DFT results

crystal; case; method; remark; result
6-atom Sn cluster on the β-Si3N4(10-10) surface terminated by 4.5 NH2 and 4.5 NH per nm²; lowest form found, unreacted with the surface; rev-vdW-DF2; the same calculation in r2SCAN+rVV10 missed its lab check; "energy to split into adsorbed clusters of 4 and 2 atoms 2.22 eV; energy to split into adsorbed clusters of 3 and 3 atoms 3.37 eV"
Fe6 cluster on defective freestanding 1L-MoS2, with 1 of every 16 top-face S atoms missing; lowest form found, unreacted with the surface; GGA-PBEsol; "the same calculation in r2SCAN+rVV10 missed its lab check; each separated part has a vacancy of its own; rests on an intact structure that is metastable against reacting with the surface"; "energy to split into adsorbed clusters of 4 and 2 atoms 0.43 eV; energy to split into adsorbed clusters of 3 and 3 atoms -0.24 eV"
Mg6 cluster adsorbed on clean GaAs(110); lowest form found, unreacted with the surface; rev-vdW-DF2; "the same calculation in r2SCAN+rVV10 missed its lab check; a larger cell may hold a lower, longer shape; the flat form isn't level"; energy to split into adsorbed clusters of 4 and 2 atoms 0.74 eV
a 6-atom Co cluster on bare rutile TiO2(110); lowest form found, unreacted with the surface; r2SCAN+rVV10; "this method missed its lab check; includes a change of depth between the clusters; depends on the slab's thickness"; "energy to split into adsorbed clusters of 4 and 2 atoms 0.62 eV; energy to split into adsorbed clusters of 3 and 3 atoms 0.67 eV"